Calculated properties

With rSCAN, we obtain for Sn₂SiC (P3m1, No. 156) (+2% uniaxial strain along [0001], other dimensions held) an electronic density of states near the Fermi level (within about 0.2 eV) of 0.169 states/eV per atom.
With r2SCAN, we obtain for HfZrMoRh (P4mm, No. 99) (at 9 GPa) an electronic density of states near the Fermi level (within about 0.2 eV) of 0.771 states/eV per atom and a ⟨vF⟩ of 3.527 10⁵ m/s.
With TM, we obtain for Ru₂Mo₃N₅ (P6̄m2, No. 187) an electronic density of states near the Fermi level (within about 0.2 eV) of 0.635 states/eV per atom.
With r2SCAN, we obtain for W5MoSi2 (P-4m2) an electronic density of states near the Fermi level (within about 0.2 eV) of 0.421 states/eV per atom.